First-principles data

## In2Al4N3Sb3 (P3m1, no. 156)
LAK results
DOS within ~0.4 eV of EF: 0.248 states/eV per atom